monoclinic V3OF5 in C2/m, No. 12
functional: r2SCAN+U shifted to the HSE06 gap
zero-frequency electronic refractive index: 3.23
clamped-ion dielectric permittivity ε(∞): 10.4
index of refraction at 589 nm: 1.36
long-wavelength birefringence: 2.292
optical birefringence at 589 nm: 0.577
direct absorption onset at α = 1 μm⁻¹: 0.47 eV

La2CrO6 in C2/c
functional: r2SCAN shifted to the HSE06 gap
zero-frequency electronic refractive index: 2.18
clamped-ion dielectric permittivity ε(∞): 4.75
index of refraction at 589 nm: 2.27
long-wavelength birefringence: 0.022
optical birefringence at 589 nm: 0.034
reciprocal dispersive power: 16

triclinic C7H13Cl2N3OPt in P-1, No. 2
functional: r2SCAN+rVV10 shifted to the HSE06 gap
zero-frequency electronic refractive index: 1.80
clamped-ion dielectric permittivity ε(∞): 3.24
index of refraction at 589 nm: 1.84
long-wavelength birefringence: 0.277
optical birefringence at 589 nm: 0.321
reciprocal dispersive power: 24

monoclinic Li2GaAlSi2O8·2H2O in P21, No. 4
functional: r2SCAN shifted to the HSE06 gap
zero-frequency electronic refractive index: 1.53
clamped-ion dielectric permittivity ε(∞): 2.33
index of refraction at 589 nm: 1.54
long-wavelength birefringence: 0.024
optical birefringence at 589 nm: 0.024
reciprocal dispersive power: 74

orthorhombic Rb3PdO2 in Pnnm, No. 58
functional: r2SCAN+rVV10 shifted to the HSE06 gap
zero-frequency electronic refractive index: 1.93
clamped-ion dielectric permittivity ε(∞): 3.74
index of refraction at 589 nm: 1.82
long-wavelength birefringence: 0.091
optical birefringence at 589 nm: 0.314
direct absorption onset at α = 1 μm⁻¹: 1.89 eV

triclinic C26H24Cl6Ga2P2 in P-1, No. 2
functional: r2SCAN+rVV10 shifted to the HSE06 gap
zero-frequency electronic refractive index: 1.79
clamped-ion dielectric permittivity ε(∞): 3.19
index of refraction at 589 nm: 1.83
long-wavelength birefringence: 0.168
optical birefringence at 589 nm: 0.189
reciprocal dispersive power: 24

α-caesium chloride in Pm-3m, No. 221
functional: r2SCAN+rVV10 shifted to the HSE06 gap
zero-frequency electronic refractive index: 1.69
clamped-ion dielectric permittivity ε(∞): 2.84
index of refraction at 589 nm: 1.71
reciprocal dispersive power: 51
direct absorption onset at α = 1 μm⁻¹: 6.68 eV
computed onset–gap separation (E_onset − E_gap): 0.03 eV
measured: refractive index = 1.6418 (cubic, at 589 nm, 298 K), electronic permittivity = 2.6 (square of refractive index)

rhombohedral Ca2MnI6 in R-3, No. 148
functional: r2SCAN+U+rVV10 shifted to the HSE06 gap
zero-frequency electronic refractive index: 2.01
clamped-ion dielectric permittivity ε(∞): 4.03
index of refraction at 589 nm: 2.07
long-wavelength birefringence: 0.029
optical birefringence at 589 nm: 0.034
reciprocal dispersive power: 22

monoclinic Cr2V4O13 in P21/c, No. 14
functional: r2SCAN+U shifted to the HSE06 gap
zero-frequency electronic refractive index: 2.09
clamped-ion dielectric permittivity ε(∞): 4.38
index of refraction at 589 nm: 2.19
long-wavelength birefringence: 0.039
optical birefringence at 589 nm: 0.041
reciprocal dispersive power: 15

rhombohedral Ag2MnPdCl6 in R3, No. 146
functional: r2SCAN+U shifted to the HSE06 gap
zero-frequency electronic refractive index: 2.17
clamped-ion dielectric permittivity ε(∞): 4.69
index of refraction at 589 nm: 2.45
long-wavelength birefringence: 0.052
optical birefringence at 589 nm: 0.097
direct absorption onset at α = 1 μm⁻¹: 2.34 eV

cubic Mg6CrO8 in Fm-3m, No. 225
functional: r2SCAN+U shifted to the HSE06 gap
zero-frequency electronic refractive index: 1.83
clamped-ion dielectric permittivity ε(∞): 3.33
index of refraction at 589 nm: 1.88
reciprocal dispersive power: 17
direct absorption onset at α = 1 μm⁻¹: 2.90 eV
computed onset–gap separation (E_onset − E_gap): 0.06 eV

orthorhombic Rb2AgBaCl5 in Cmc21, No. 36
functional: r2SCAN+rVV10 shifted to the HSE06 gap
zero-frequency electronic refractive index: 1.68
clamped-ion dielectric permittivity ε(∞): 2.84
index of refraction at 589 nm: 1.71
long-wavelength birefringence: 0.020
optical birefringence at 589 nm: 0.023
reciprocal dispersive power: 41

tetragonal K2VBr4F2 in I4/mmm, No. 139
functional: r2SCAN+U+rVV10 shifted to the HSE06 gap
zero-frequency electronic refractive index: 1.84
clamped-ion dielectric permittivity ε(∞): 3.40
index of refraction at 589 nm: 1.92
long-wavelength birefringence: 0.152
optical birefringence at 589 nm: 0.194
direct absorption onset at α = 1 μm⁻¹: 3.03 eV

orthorhombic SrLaAuTe2S in Cmcm, No. 63
functional: r2SCAN+rVV10 shifted to the HSE06 gap
zero-frequency electronic refractive index: 2.93
clamped-ion dielectric permittivity ε(∞): 8.56
index of refraction at 589 nm: 3.45
long-wavelength birefringence: 0.143
optical birefringence at 589 nm: 0.336
direct absorption onset at α = 1 μm⁻¹: 1.76 eV

monoclinic CaMoO3 in P21/c, No. 14
functional: r2SCAN+U shifted to the HSE06 gap
zero-frequency electronic refractive index: 2.49
clamped-ion dielectric permittivity ε(∞): 6.19
long-wavelength birefringence: 0.359
optical birefringence at 589 nm: 0.580
direct absorption onset at α = 1 μm⁻¹: 1.64 eV
computed onset–gap separation (E_onset − E_gap): 0.26 eV

orthorhombic Sr2OTe in Cmcm, No. 63
functional: r2SCAN+rVV10 shifted to the HSE06 gap
zero-frequency electronic refractive index: 2.16
clamped-ion dielectric permittivity ε(∞): 4.68
index of refraction at 589 nm: 2.29
long-wavelength birefringence: 0.034
optical birefringence at 589 nm: 0.051
direct absorption onset at α = 1 μm⁻¹: 2.91 eV